Simulation summary

## GaIn2NAs2 [I-4m2]
DFT-HSE06 results
remark: doubtful: it includes the strain energy of another functional's geometry
E_form: -0.12 eV/atom

## Y2CoPtC [P4/mmm]
DFT-r2SCAN results
E_form: -0.74 eV/atom